Q: What does DFT (r2SCAN) give for Tl2MoO2F4 (Ama2)?
A: The energy of formation is -2.27 eV per atom.

Task: estimate the r²SCAN+rVV10 result for MnPt2Te6 (C2/m).
Answer: elastic constant (C11) 42.5 GPa, elastic constant (C12) 17.2 GPa, elastic constant (C13) 16.3 GPa, elastic constant (C22) 97.5 GPa, elastic constant (C23) 32.7 GPa and elastic constant (C33) 82.6 GPa

Q: What does r²SCAN+rVV10 give for RbRe₂O₂F₉ (P2/c)?
A: The hole mass within layers is 16 m_e, the hole density of states mass is 14 m_e, the effective density of valence states at 300 K is 1.3e+21 per cm³, the distance to the next valence band of its spin is 0.02 eV and the distance to the valence top of the other spin is 0.02 eV.

Task: estimate the r²SCAN+U+rVV10 shifted to the HSE06 gap result for C₁₀H₂₀MnO₁₂ (P-1).
Answer: refractive index at 589 nm (at 50° from a) 1.52, refractive index at 589 nm (at 31° from c) 1.72 and refractive index at 589 nm (at 33° from b) 1.76